When the (010) surface of Mn3N (Cmmm) is calculated with r²SCAN, the workfunction is 3.61 eV.
We ran r²SCAN+rVV10 on strontium pyrotantalate (Cmcm) and found that its bulk modulus B0 is 141 GPa.